GGA-PBEsol run on NiCuAl, (110) film, about 12 Å thick, with In for the outermost Al finished: work function = 4.42 eV
GGA-PBE run on Ba2AlAs (space group Amm2), (010) surface, 10.2 Å film finished: work function = 2.75 eV
GGA-PBE run on Mo3W(110) surface (space group P4/mmm), 4.5 Å thick layer finished: work function = 4.43 eV
GGA-PBEsol run on Co2TiHfSb2(11-20) surface (space group R3m), 6.3 Å thick layer finished: work function = 4.22 eV